HSE06 ΔSCF predicts that a Si atom (bonded to 2 H at 1.48 to 1.49 Å, 1 O at 1.64 Å and 1 Ge at 2.39 Å; bonded to the added H; 0.1 Å into the amorphous SiO2 from the Si0.75Ge0.25/SiO2 interface at the channel's lower face) at interstitial H (charge +1; 1.4 Å into the amorphous SiO2 from the Si0.75Ge0.25/SiO2 interface at the channel's lower face) in a stack of HfO2/SiO2 on Si0.75Ge0.25(001) strained to Si (remark: atoms' shifts narrowly missed their lab check; one small model of the interface; the alloy is an ordered stand-in; not converged with the cell's size; the frozen core made Si's shifts 12% too large in test molecules) has a Si 2p core-level shift relative to the same atom in the defect-free structure of 0.45 eV.
PBEsol ΔSCF on HSE06 geometries predicts that a Si atom (bonded to 3 C at 1.87 to 1.99 Å; 1.9 Å from the defect's centre; 1.8 Å into the 4H-SiC from the interface) at a C vacancy (charge 0; 3.7 Å into the 4H-SiC from the interface) in a stack of SiO2 on (1-100)-oriented SiC (4H polytype) (remark: atoms' shifts narrowly missed their lab check; one small model of the interface; the frozen core made Si's shifts 12% too large in test molecules) has a Si 2p core-level shift relative to the same atom in the defect-free structure of -0.57 eV, an initial-state component of the Si 2p CLS vs. the same atom in the defect-free cell of 0.00 eV and a final-state (screening) contribution to the Si 2p binding energy shift relative to the same atom in the defect-free structure of -0.57 eV.